| crystal | system | functional | remark | r$_{min}$(E = 1 eV) [Å] | r$_{min}$(E = 3 eV) [Å] | r$_{min}$(E = 10 eV) [Å] | r$_{min}$(E = 30 eV) [Å] | r$_{min}$(E = 100 eV) [Å] | r$_{min}$(E = 300 eV) [Å] |
|---|---|---|---|---|---|---|---|---|---|
| isolated neutral Cr–Zr diatomic system | lowest state found, head-on (180° c.m. scattering), c.m. energies | scalar-relativistic ωB97M-V | not checked against measurements | 1.701 | 1.591 | 1.416 | 1.229 | 1.002 | 0.799 |